compound  system  functional  remark  result
amorphous Al2O3 with 7.2 OH per nm²  reaction WF6 → WF5* + F* at a full inhibitor layer of acetic acid (bound by AcOH + OH* → C2H3O2* + H2O; 5.4 per nm²), 1.11 nm² cell  HSE06-D3(BJ)//r2SCAN+rVV10  not checked against measurements; from a constrained structure, not a true saddle; one patch of a glass that a learned potential made; the reference layer relaxed to a lower form; the slab has a lower form  ΔE_TS (vs. separated reactants) 1.46 eV; barrier height measured from the adsorbed state 1.92 eV; shift of the transition-state energy by the inhibitor, inhibited less uninhibited surface, each at its best site 2.96 eV
gaseous TiClBr  name: bromochlorotitanium  ωB97X-D3(BJ)  -  ω_harm (mode 1 of 4, numbered by increasing wavenumber) 18 cm-1; ω_harm (mode 2 of 4, numbered by increasing wavenumber) 22 cm-1; ω_harm (mode 3 of 4, numbered by increasing wavenumber) 258 cm-1; ω_harm (mode 4 of 4, numbered by increasing wavenumber) 457 cm-1